Calculated properties

Compound & Symmetry & Functional & Elastic stiffness coefficient c$_{44}$ [GPa] & Polycrystalline Poisson's ratio ν (Hill average) & Polycrystalline longitudinal sound velocity [km/s] & v$_t$ (polycrystal) [km/s] & Debye temperature from elastic constants [K] \\
\hline
HfZr2N3 & I4/mmm & PET-OMAD-S (machine-learned potential) & 107.0 & 0.262 & 6.822 & 3.877 & 566.3 \\